Relaxed structures from a DFT study of the gas-phase protolysis Mo((CH3)3CN)2(N(CH3)2)2 + CH3CH(CH3)OH → Mo(CH3CH(CH3)O)((CH3)3CN)2(N(CH3)2) + HN(CH3)2

They can include metastable forms and fragments. Learned potentials proposed many of the starting structures.

The products' complex (15 C, 38 H, 1 Mo, 4 N and 1 O atoms, singlet), relaxed in ωB97X-D3(BJ):
59
pbc="F F F"
Mo -0.206 -0.459 -0.072
C -1.743 3.023 0.568
H -2.191 4.018 0.417
H -0.9 3.124 1.266
H -2.495 2.364 1.029
C -1.271 2.434 -0.769
C -2.447 2.366 -1.757
H -2.132 1.881 -2.694
H -3.278 1.787 -1.329
H -2.814 3.378 -1.993
C -0.147 3.295 -1.365
H 0.186 2.885 -2.33
H -0.503 4.324 -1.529
H 0.721 3.33 -0.691
N -0.783 1.095 -0.538
C 2.061 1.813 1.661
H 2.809 1.525 0.906
H 1.274 2.392 1.16
H 2.549 2.455 2.412
C 1.459 0.565 2.316
C 2.567 -0.26 2.989
H 3.083 0.331 3.763
H 2.143 -1.158 3.464
H 3.311 -0.581 2.243
C 0.396 0.96 3.351
H -0.043 0.06 3.809
H 0.833 1.581 4.15
H -0.415 1.524 2.866
N 0.827 -0.259 1.307
C -0.449 -3.755 -0.73
H -0.766 -3.277 -1.667
H -0.034 -4.755 -0.959
H -1.335 -3.879 -0.091
N 0.516 -2.89 -0.056
C 1.076 -3.494 1.149
H 0.271 -3.692 1.872
H 1.588 -4.452 0.941
H 1.783 -2.792 1.61
C -2.063 -1.876 1.858
H -1.091 -2.053 2.332
H -2.654 -1.224 2.535
H -2.6 -2.844 1.789
N -1.892 -1.268 0.557
C -3.157 -0.931 -0.061
H -3.011 -0.589 -1.094
H -3.691 -0.129 0.493
H -3.824 -1.814 -0.094
C 1.231 -0.928 -4.07
H 1.473 -0.291 -4.937
H 2.05 -1.653 -3.931
H 0.31 -1.488 -4.294
C 1.048 -0.091 -2.807
H 0.221 0.626 -2.975
C 2.307 0.695 -2.451
H 2.145 1.275 -1.531
H 2.587 1.393 -3.258
H 3.148 0.003 -2.28
O 0.698 -0.954 -1.744
H 1.259 -2.669 -0.711

The reactants' complex (15 C, 38 H, 1 Mo, 4 N and 1 O atoms, singlet), relaxed in ωB97X-D3(BJ):
59
pbc="F F F"
Mo -0.665 -0.847 0.654
C -2.61 0.958 -2.317
H -3.078 1.791 -2.866
H -3.31 0.108 -2.314
H -1.689 0.659 -2.84
C -2.28 1.382 -0.877
C -1.298 2.558 -0.888
H -1.066 2.876 0.138
H -0.363 2.261 -1.384
H -1.728 3.414 -1.432
C -3.559 1.759 -0.116
H -3.321 2.026 0.926
H -4.054 2.619 -0.594
H -4.265 0.915 -0.105
N -1.686 0.244 -0.211
C 1.514 0.556 3.624
H 0.488 0.778 3.957
H 1.75 -0.483 3.902
H 2.209 1.226 4.156
C 1.632 0.745 2.104
C 1.301 2.193 1.726
H 2.008 2.891 2.203
H 1.355 2.328 0.636
H 0.282 2.448 2.054
C 3.048 0.381 1.634
H 3.133 0.493 0.544
H 3.796 1.034 2.112
H 3.282 -0.663 1.893
N 0.703 -0.164 1.473
C -0.855 -2.721 -1.659
H -1.684 -2.035 -1.886
H -0.324 -2.94 -2.604
H -1.282 -3.67 -1.281
N 0.048 -2.11 -0.692
C 1.228 -2.923 -0.44
H 0.969 -3.896 0.022
H 1.763 -3.136 -1.385
H 1.913 -2.394 0.236
C -1.219 -2.302 3.203
H -0.122 -2.245 3.196
H -1.589 -1.753 4.091
H -1.508 -3.363 3.32
N -1.769 -1.747 1.978
C -3.22 -1.798 1.951
H -3.602 -1.361 1.019
H -3.654 -1.238 2.803
H -3.58 -2.842 2.019
C 3.197 -0.133 -2.279
H 3.418 -0.572 -3.266
H 4.055 0.488 -1.971
H 3.093 -0.954 -1.553
C 1.914 0.692 -2.349
H 1.718 1.119 -1.345
C 2.019 1.832 -3.352
H 1.085 2.415 -3.373
H 2.193 1.429 -4.362
H 2.85 2.508 -3.096
O 0.808 -0.113 -2.736
H 0.605 -0.722 -2.001
